- HfTa2N in P4/nmm: r2SCAN elongation of the equilibrium shape 1, flatness of the equilibrium shape 1.07, share of the equilibrium shape on its main form of face 26 %, mean surface energy of the equilibrium shape 2.333 J/m², formation energy of a 5 nm particle -0.624 eV per atom, sphericity of the equilibrium shape 0.92
- Sc2Mo3Si4 in Pnma: r2SCAN elongation of the equilibrium shape 1.01, flatness of the equilibrium shape 1.023, share of the equilibrium shape on its main form of face 15 %, mean surface energy of the equilibrium shape 2.15 J/m², formation energy of a 5 nm particle -0.484 eV per atom, sphericity of the equilibrium shape 0.96